Simulation summary

YSc₃O₆ (space group Ia3̄), missing oxygen atom by r²SCAN with HSE06 band edges (remark: further charges may be stable) -> transition level ε(+2/+1) measured from the VBM 3.22 eV, transition level ε(+2/+1) measured down from the CBM 2.19 eV, transition level ε(+1/0) measured from the VBM 4.05 eV, transition level ε(+1/0) measured down from the CBM 1.36 eV
Sc4In2O9 (space group P-3c1), Cr on Sc's site, site 4d at 1/3 2/3 0.31, in the growth that favours it most by r²SCAN with HSE06 band edges -> charge-state +3 formation energy (E_F at the VB maximum) -3.98 eV, charge-state +2 formation energy (E_F at the VB maximum) -2.94 eV, charge-state +1 formation energy (E_F at the VB maximum) -1.62 eV, charge-state 0 formation energy (E_F at the VB maximum) 0.23 eV, charge-state -1 formation energy (E_F at the VB maximum) 5.16 eV
Sr₂GeSe₄ (space group Ama2), aluminum incorporated on the germanium sublattice by DFT-HSE06 (remark: further charges may be stable) -> transition level ε(+1/-1) measured from the VBM 0.49 eV, transition level ε(+1/-1) measured down from the CBM 2.21 eV
SrBiO2Br (space group Cmcm), F on O's site, in the growth that favours it most by r²SCAN with HSE06 band edges (remark: further charges may be stable) -> charge-state +1 formation energy (E_F at the VB maximum) -1.62 eV, charge-state 0 formation energy (E_F at the VB maximum) 1.40 eV, charge-state -1 formation energy (E_F at the VB maximum) 5.13 eV
diamond-cubic C, Pdᵢ migration, q = 0 by DFT-r2SCAN -> activation energy for 3D migration 4.06 eV
monoclinic Ga₂O₃, defect pair of sulfur incorporated on the oxygen sublattice and a missing oxygen atom by PBE0 -> pairing energy for S_O (q = +2) + v_O (q = +2) ⇌ (S_O-v_O) (q = +4) (energy cost of separating the pair) -0.33 eV, pairing energy for S_O (q = 0) + v_O (q = +2) ⇌ (S_O-v_O) (q = +2) (energy cost of separating the pair) 0.55 eV, pairing energy for S_O (q = 0) + v_O (q = 0) ⇌ (S_O-v_O) (q = 0) (energy cost of separating the pair) 0.06 eV
scheelite-type CaMoO₄ (space group I4₁/a), calcium interstitial, growth conditions giving the lowest defect formation energy by r²SCAN with HSE06 band edges (remark: further charges may be stable) -> defect formation energy at mid-gap 1.27 eV
MgCo₂Mn₄O₁₂ (space group C2) by r²SCAN+U+rVV10 -> E_vac − E_CBM (monolayer) 6.38 eV, net magnetisation M of the isolated layer 12 μB per formula unit, vertical distance between the top and bottom atoms of a layer 6.88 Å, d_interlayer (bulk) 9.47 Å, shortest interlayer contact 2.95 Å
ScAl(BO₃)₂ (space group R3̄), (101̄4) surface, outermost layer O, subsurface O and B by DFT-r2SCAN -> offset of occupied surface levels above the VB edge 0.56 eV, mean in-plane tensile surface stress 1.9 N/m
enargite Cu₃AsS₄, (100) surface, outermost layer CuAsS₂, subsurface Cu₂S₂, from the bulk band edges by DFT-r2SCAN -> ionisation energy 5.6 eV
Fe₃AlC (space group R3̄m), neutral missing carbon atom, carbon-rich environment by DFT-r2SCAN -> unrelaxed E_form 1.12 eV, total magnetic moment change ΔM 0.0 μ_B
Co₀.₇₅Mg₀.₂₅F₂ (space group P4₂/mnm), random mixed crystal by r²SCAN+U -> heat of mixing 2.1 meV atom⁻¹, alloy interaction parameter 0.034 eV per shared site, crystallographic density D_x 4.25 g cm⁻³, volume in excess of the Vegard's law prediction 0.1 %
ordered Mg₀.₄Zn₀.₆Se₀.₂S₀.₈ (space group I4̄m2), lithium incorporated on the zinc sublattice, site multiplicity 4, Wyckoff letter e, coordinates 0 0 0.41 by r²SCAN with HSE06 band edges -> zero-phonon line energy E_ZPL for capture of an electron by the defect with charge 0 2.94 eV, lattice reorganization energy λ (e⁻ capture, initial q = 0) 0.52 eV, mean phonon energy E_ph for capture of an electron by the 0 charge state 30 meV, lower bound on the Huang–Rhys factor S for electron capture in charge state 0 17.3, classical energy barrier to non-radiative electron capture by the defect in charge state 0 2.81 eV, PL peak position for radiative electron capture by the 0 charge state 2.42 eV
ScV₂Al₂₀ (space group Fd3̄m), (111) surface, outermost layer Sc, subsurface 3 Al and, on the other side, outermost layer 3 Al, subsurface 3 Al and 6 Al by DFT-r2SCAN -> avg. surface energy γ_s 1.03 J/m^2, isotropic part of the mean tensile surface stress 2.5 N/m
Ba₄SiP₄ (space group P4̄3n), neutral missing barium atom, Wyckoff 8e, x = 0.15, y = 0.15, z = 0.15, barium-rich growth conditions by r²SCAN+rVV10 -> defect formation enthalpy ΔH_f 4.7 eV
Ba₃Y₂O₆ (space group I4/mmm), potassium incorporated on the barium sublattice, site multiplicity 4, Wyckoff letter e, coordinates 0 0 0.18 by DD-RSH-CAM -> transition level ε(+1/-1) measured from the VBM 1.68 eV, transition level ε(+1/-1) measured down from the CBM 3.65 eV